r²SCAN+rVV10 predicts that a Si atom (bonded to 3 C and N) of intact adsorbed trimethyl(pyrrolidino)silane on surface of dried amorphous SiO₂, with exposed Si atoms under strain and 1.4 free OH per square nanometre (coverage 0.69 per nm²) (remark: one small patch, and a learned potential made the glass; the surface is metastable, as it has a lower form) has a minimum Si–C bond length of 1.86 Å, a max. Si-C bond distance of 1.87 Å, an internuclear distance of the silicon-nitrogen bond of 1.86 Å and a height relative to the topmost heavy atom of the surface before adsorption of 1.0 Å.
r²SCAN+rVV10 predicts that a Si atom (bonded to 3 C and Cl) of intact adsorbed SiMe3Cl on bare Si(100), with buckled dimers (p(2×2)) (coverage 0.85 per nm²) (remark: at best metastable, as a reacted form is lower) has a minimum Si–C bond length of 1.85 Å, a max. Si-C bond distance of 1.86 Å, an internuclear distance of the silicon-chlorine bond of 2.17 Å and a height relative to the topmost heavy atom of the surface before adsorption of 3.4 Å.